Simulation summary

formula	symmetry	system	theory	remark	DOS near E_F (about ±0.4 eV) [states/eV per atom]
Hf6 N7 Zr1	C2/m	-	LAK	-	0.296
C1 Ge2 Si1	P-4m2	neutral V_Ge center, 32-site supercell	r2SCAN	-	0.187
MgMnN2	I-42d	-	r2SCAN	doubtful	0.579
Hf1 Mo1 S3 Te1	P3m1	-	LDA	doubtful	0.248
tantalum monocarbide (TaC)	P63mc	neutral V_Ta center (site 1 of 2), 32-site supercell	revTPSS	-	0.376
Ag12 Sb1 Sn3	Pmm2	Mg_Ag center (site 3 of 8), 4.17% Mg doping	r2SCAN+rVV10	-	0.239
CaF2-type platinum dialuminide	-	neutral Al_Pt center, 24-site supercell	PBEsol	-	0.364
Pd1 Pt1 Te4	P-3m1	Br_Te center (next to 3 Pt), site fraction 1/16	PBE	-	0.451
Ti3TaSi8	Cm	neutral Si vacancy (site 1 of 6), 24-atom cell	revPBE	-	0.303
Br2 Cl1 Cs1 Sc1	Cmmm	neutral V_Sc center, +2.25% biaxial strain in the (110) plane, 30-atom supercell	PBE	-	0.408
orthorhombic nickel germanide(010) surface	Pnma	7.0 Å thick film	LDA	-	0.497
C1 N2 Ti2 Zr1	I4/mmm	vanadium substitutional on titanium, site fraction 1/10	PBEsol	-	0.376
Cu1 Se4 Zr2	Fd-3m	-	GFN1-xTB (tight binding)	-	0.864
Ga4N3P	P3m1	Zn substituting for Ga (site 2 of 4), 1 in 16	PBEsol	-	0.055
Hf2SiAs3	P-4m2	-	rSCAN	-	0.277
nickel monoaluminide (NiAl)	R-3m	-	r2SCAN	-	0.473